Calculated properties

NiCd₂H₄ (Cmmm); GGA-PBE (remark: doubtful: it includes the strain energy of another functional's geometry); formation energy: 0.2 eV per atom
MnGe (P213); r²SCAN (remark: doubtful: it includes the strain energy of another functional's geometry); formation energy: -0.1 eV per atom
copper aluminium disulphide (Pmn2₁); GGA-PBE; formation energy: -0.7 eV per atom
ordered MgTe₀.₇₅S₀.₂₅ (Cm); r²SCAN+rVV10; formation energy: -1.2 eV per atom
ordered AlTe₀.₅Se₀.₅ (R3m); PBE+D3(BJ); formation energy: -0.4 eV per atom
Fe₆SmSe₈ (R-3); GGA-PBE; formation energy: -0.7 eV per atom
Ge₃Si₂C₃ (P3m1); GGA-PBE; formation energy: 0.4 eV per atom
Al3P2Sb (P3m1); LDA; formation energy: -0.4 eV per atom
Ge₂Sc₂S₅, atomically thin sheet; GGA-PBE; formation energy: -1.1 eV per atom
Er6Fe16Si7 (Fm-3m); GGA-PBE; formation energy: -0.4 eV per atom
ordered Hf₀.₇₅Ti₀.₂₅O₂ (Amm2); PW91 (remark: doubtful: it includes the strain energy of another functional's geometry); formation energy: -3.3 eV per atom
TiWNb₂O₈ (Pm); GGA-PBE; formation energy: -2.5 eV per atom
Ag2ZnSnS4 (I-42m); LDA (remark: doubtful: it includes the strain energy of another functional's geometry); formation energy: -0.4 eV per atom
anti-Ruddlesden-Popper Sr₄Sb₂O (I4/mmm); LDA (remark: doubtful: it includes the strain energy of another functional's geometry); formation energy: -1.7 eV per atom
Zn₃SeTe₂ (P3m1); PET-OMAD-S+D3(BJ) (machine-learned potential); formation energy: -0.4 eV per atom
ZrRh (Pm-3m); WC; formation energy: -0.8 eV per atom
ordered Sn₀.₀₆₂₅Si₀.₄₃₇₅Ge₀.₅ (Cm); MACE-MPA-0 (machine-learned potential); formation energy: 0.0 eV per atom
ordered PbSe₀.₅Te₀.₅ (R-3m); GGA-PBE; formation energy: -0.5 eV per atom
HfAl₂MgO₆ (R32); r²SCAN; formation energy: -3.2 eV per atom
Ta₃HfC₄ (Pm-3m); RPBE; formation energy: -0.7 eV per atom
W3Al (Pm-3n); rVV10; formation energy: -0.1 eV per atom
InGaSbP (R3m); PET-OMat-S (machine-learned potential); formation energy: -0.1 eV per atom
ScB2N3 (R-3c); rev-vdW-DF2; formation energy: -1.2 eV per atom
TiPbY₂O₆ (R32); r²SCAN (remark: doubtful: it includes the strain energy of another functional's geometry); formation energy: -2.9 eV per atom
Sn₂TaS₆ (P-3m1); rev-vdW-DF2; formation energy: -0.7 eV per atom
WHfSe₄, atomically thin sheet; GGA-PBE; formation energy: -0.8 eV per atom
rock-salt scandium(III) nitride; PW91; formation energy: -2.0 eV per atom [measured: formation enthalpy -284.5 kJ/mol, or -1.474 eV/atom (single crystal, 298 K)]
VTa₃O₈ (P2/m); GGA-PBE; formation energy: -2.6 eV per atom
NiCo₂K₃F₉ (R-3m); PBE+U; formation energy: -2.6 eV per atom
Ta3Co3Ge2Si (P-6); GGA-PBEsol; formation energy: -0.5 eV per atom
Ba4Sc2Fe2O9 (Fmmm); PBE+U; formation energy: -3.0 eV per atom
Pb₂Cu₄Zr₃ (P-62m); SevenNet-0 (machine-learned potential); formation energy: -0.1 eV per atom